DFT results

Q: What does r2SCAN with the coupling to phonons give for tetragonal Ti2TcIn [P4/mmm, #123]?
A: The Sommerfeld coefficient γ in r2SCAN, with any correction for spin-orbit coupling is 3.60 mJ/(mol K²).